Simulation summary

1. vanadium niobium nitride (V$_{2}$Nb$_{3}$N$_{5}$) [P$\bar{6}$m2, no. 187]: DFT (LDA) (remark: doubtful: it includes the strain energy of another functional's geometry) formation energy -1.5 eV per atom
2. GeSi$_{7}$ [Amm2, no. 38]: DFT-PBEsol calculated band gap 0.4 eV
3. NiPtAg2O4 [P2/m]: BEEF-vdW lowest optical phonon at the zone centre (negative if imaginary) 20.53 cm⁻¹
4. Cu3Ga [Fm-3m]: r2SCAN-L formation energy -0.1 eV per atom
5. W-Mo-Re compound WMo$_{2}$Re [P4/mmm, no. 123]: PBEsol+DMFT largest lasting moment of a d shell in the paramagnet 0.067 μB, largest instantaneous moment of a d shell 1.722 μB, mass enhancement of the quasiparticles 1.054
6. Rb2LiBi [Cmcm], -1% biaxial strain in the (001) plane: DFT-r2SCAN lowest optical phonon at the zone centre (negative if imaginary) 38.84 cm⁻¹
7. La2InGe [P4/mmm]: DFT-PBEsol resistivity times mean free path, ρλ (mean over directions) 17.73 10⁻¹⁶ Ω m², resistivity times mean free path, ρλ (in the basal plane) 18.34 10⁻¹⁶ Ω m², resistivity times mean free path, ρλ (along c) 16.62 10⁻¹⁶ Ω m², Poisson's ratio (Hill average) 0.287, longitudinal speed of sound in a polycrystal 3.773 km/s, transverse speed of sound in a polycrystal 2.062 km/s
8. RbNa$_{2}$SbO$_{4}$ [I$\bar{4}$2m, no. 121], +1% equibiaxial strain in (001): DFT-r2SCAN lowest optical phonon at the zone centre (negative if imaginary) 105.4 cm⁻¹, mean electronic relative permittivity 2.701, long-wavelength refractive index (mean over directions) 1.644, birefringence (extraordinary less ordinary index) 0.016
9. beryllium mercury magnesium telluride (BeHg$_{2}$MgTe$_{4}$) [I$\bar{4}$, no. 82]: MACE-MPA-0 (machine-learned potential) shear modulus (Hill average) 15.97 GPa, Young's modulus (Hill average) 42.16 GPa, elastic constant C11 51.51 GPa, elastic constant C12 31.22 GPa, elastic constant C13 33.09 GPa, elastic constant C33 52.75 GPa
10. Co-Au-Cu compound CoAuCu [P3m1, no. 156], +3% equibiaxial strain in (11$\bar{2}$0): DFT (LDA) density of states within about 0.2 eV of the Fermi level 1.075 states/eV per atom, mean Fermi velocity 3.073 10⁵ m/s, spin polarisation near the Fermi level -70.15 %, largest spin moment on one atom 1.676 μB
11. PbGe8Si3 [P3m1]: HISS volume 23 Å³ per atom
12. SnSbTe$_{3}$ [P2$_{1}$/m, no. 11]: HSE12+SOC density of states within about 0.2 eV of the Fermi level 0.416 states/eV per atom